{"formula": "NiZnF4", "sg": "No. 65", "xc": "r2SCAN+U", "Pugh's ratio B/G": 2.99, "v_l [km s⁻¹]": 5.99, "shear-wave speed c_s [km s⁻¹]": 2.88, "mean sound velocity v_m [km s⁻¹]": 3.24, "Debye temperature (Θ_D) [K]": 430, "minimum lattice thermal conductivity [W/(m K)]": 1.3}
{"formula": "AlNiAgF6", "sg": "No. 163", "xc": "r2SCAN+U", "Pugh's ratio B/G": 3.06, "v_l [km s⁻¹]": 4.55, "shear-wave speed c_s [km s⁻¹]": 2.17, "mean sound velocity v_m [km s⁻¹]": 2.44, "Debye temperature (Θ_D) [K]": 309, "minimum lattice thermal conductivity [W/(m K)]": 0.89}